methylated amorphous SiO2 (a model of SiOCH), with 2.8 Si-CH3 and 1.4 OH per nm², tris(tert-butoxy)(hydroxy)silane adsorbed, 1.45 nm² cell by transition-state theory on rev-vdW-DF2//r²SCAN+rVV10 (remark: not checked against measurements; one patch of a glass that a learned potential made; the slab may have a lower form) -> Arrhenius desorption activation energy of the intact molecule at 250 °C 0.89 eV, log10(k_des/s⁻¹) for molecular desorption at 150 °C 9.3, log10(k_des/s⁻¹) for molecular desorption at 250 °C 11.4, log10(k_des/s⁻¹) for molecular desorption at 350 °C 12.7